crystal, space group, theory, bulk modulus B0 [GPa]
orthorhombic AuAgLa₃, "Cmcm, orthorhombic", hybrid DFT (HSE06), 32
BaSc4Al5, P4/mmm, PET-MAD-S 1.6 (machine-learned potential), 60